[DFT-r2SCAN] Y3RhPt2Zn3 (space group P-62m): bandwidth of hyperbolic dispersion = 0.00 eV, absorptive part ε_2 of the interband dielectric function averaged from 800 to 2500 nm = 44
[r2SCAN+rVV10] Ag3Ba3InTe6 (space group Cmc2_1, No. 36): electron effective mass = 0.25 mₑ